DFT results

osmium iridium silicide (Os3IrSi4) (space group R3, no. 146) was studied in r2SCAN meta-GGA, where its shear modulus equals 36 GPa and its Young's modulus equals 101 GPa.

Within r2SCAN meta-GGA, intermetallic Re7Mn2Cu (space group P-6m2, no. 187) is found to have a shear modulus of 117 GPa and a Young's modulus of 303 GPa.

Within r²SCAN+rVV10, selenious anhydride (SeO2) (space group P63/m, no. 176) is found to have a shear modulus of 15 GPa and a Young's modulus of 37 GPa.

Within GGA-PBEsol, Ti3C2Se (space group P-3m1) is found to have a shear modulus of 132 GPa and a Young's modulus of 324 GPa.

copper aluminum sulfide (Cu3AlS4) (space group I-42m, no. 121) was studied in r2SCAN meta-GGA, where its shear modulus equals 24 GPa and its Young's modulus equals 66 GPa.

Within r²SCAN+U, calcium cobalt vanadium oxide (Ca2CoVO6) (space group P21/c, no. 14) is found to have a shear modulus of 108 GPa and a Young's modulus of 275 GPa.

potassium sodium nickel oxide (K16Na2Ni9O18) (space group I4/mmm, no. 139) was studied in r²SCAN+U, where its shear modulus equals 17 GPa and its Young's modulus equals 43 GPa.

Within GGA-PBEsol, Nb3Tc4Ga2 (space group I4/mmm) is found to have a shear modulus of 111 GPa and a Young's modulus of 287 GPa.

BaAu2Ga2 (space group I4/mmm) was studied in r²SCAN+rVV10, where its shear modulus equals 20 GPa and its Young's modulus equals 54 GPa.

Within r²SCAN+rVV10, Rb2Tl2HgMn5Te8 (space group P21212, no. 18) is found to have a shear modulus of 10 GPa and a Young's modulus of 25 GPa.

Within r2SCAN meta-GGA, strontium cadmium silicide (Sr4CdSi7) (space group R3, no. 146) is found to have a shear modulus of 26 GPa and a Young's modulus of 67 GPa.

Within r²SCAN+rVV10, intermetallic Cu2Ag2Sn (space group R-3m, no. 166) is found to have a shear modulus of 25 GPa and a Young's modulus of 69 GPa.

Within r2SCAN meta-GGA, AgGaAl (space group P3m1) is found to have a shear modulus of 40 GPa and a Young's modulus of 104 GPa.

Si3C2S2 (space group P-4m2) was studied in r²SCAN+D4, where its shear modulus equals 48 GPa and its Young's modulus equals 115 GPa.

2H-AuAlO2 (space group P63/mmc) was studied in r²SCAN+rVV10, where its shear modulus equals 78 GPa and its Young's modulus equals 206 GPa.

hafnium titanium tantalum nitride (HfTi2TaN4) (space group P-3m1, no. 164) was studied in r2SCAN meta-GGA, where its shear modulus equals 197 GPa and its Young's modulus equals 486 GPa.

Within r2SCAN meta-GGA, lanthanum cobalt nitride (LaCoN) (space group P42/mmc, no. 131) is found to have a shear modulus of 56 GPa and a Young's modulus of 147 GPa.

lithium thorium sulfide (Li2ThS3) (space group C2/m, no. 12) was studied in r2SCAN meta-GGA, where its shear modulus equals 21 GPa and its Young's modulus equals 54 GPa.

Within r²SCAN+rVV10, GaGeAs (space group P3m1, no. 156) is found to have a shear modulus of 50 GPa and a Young's modulus of 122 GPa.

Within r2SCAN meta-GGA, TlPbLaSi3O9 (space group P-1, no. 2) is found to have a shear modulus of 28 GPa and a Young's modulus of 71 GPa.

Within r²SCAN+U, CsCoGe2O6 (space group P-31m, no. 162) is found to have a shear modulus of 38 GPa and a Young's modulus of 98 GPa.

Within r²SCAN+rVV10, MgPd3In4 (space group Im-3m) is found to have a shear modulus of 24 GPa and a Young's modulus of 67 GPa.

Within r²SCAN+rVV10, VW2Se2S2 (space group P-1, no. 2) is found to have a shear modulus of 67 GPa and a Young's modulus of 166 GPa.

LiIn3GaP3TeS (space group Imm2, no. 44) was studied in r²SCAN+rVV10, where its shear modulus equals 25 GPa and its Young's modulus equals 65 GPa.